DFT results

crystal, symmetry, method, SC transition temperature (mu star = 0.10) [K], SC transition temperature (mu star = 0.16) [K]
rhombohedral PSeY2, R-3m, r²SCAN, 0.00, 0.00
Hf4BiAsP2, P-6m2, r²SCAN, 0.00, 0.00
orthorhombic GaNiY, Pnma, r²SCAN, 1.6, 0.48
orthorhombic CuGa4RhSc2, Amm2, r²SCAN, 0.28, 0.00
orthorhombic CaIn2Ni, Cmcm, r²SCAN, 0.00, 0.00
monoclinic Ga2La3Ni4, C2/m, r²SCAN, 4.0, 2.1
ScS, P63/mmc, r²SCAN, 0.10, 0.00
Ni3Sn4, R-3m, PBEsol+SOC, 0.00, 0.00
β′-AgZn, -, r²SCAN, 0.35, 0.00
Ir3Ge7-type Mo3Sb7, -, PBEsol+SOC, 9.3, 5.9
orthorhombic ordered TiGa0.75Al0.25, Pmmm, r²SCAN, 0.34, 0.00
YPd3S4, Pm-3n, r²SCAN, 3.3, 1.5
rhombohedral NSr2, R-3m, r²SCAN, 0.00, 0.00
trigonal AuIrSn2, P-3m1, r²SCAN, 1.0, 0.29
tetragonal PSnSr, P4/nmm, r²SCAN, 2.0, 0.85
rhombohedral CN4Zr5, R-3m, r²SCAN, 13, 6.8